harmonic transition-state theory on RPBE//rev-vdW-DF2 run on CH2CCHC(CH2)O* + O* → CH2C(O)CHCCH* + OH* on Mo(110) finished: log10 of the backward rate constant in site⁻¹ s⁻¹ at 300 °C and unit coverages = 5.8
harmonic transition-state theory on RPBE//rev-vdW-DF2 run on CH3CCH* → CH2CCH* + H* on the Si-terminated TaSi2(10-12) surface (remark: the surface itself rearranges) finished: log10 of the backward rate constant in site⁻¹ s⁻¹ at 300 °C and unit coverages = 8.9